First-principles data

## WMn₂B₄ (Immm, No. 71)
DFT (r2SCAN) results
magnetization M: 0.60 μ_B/atom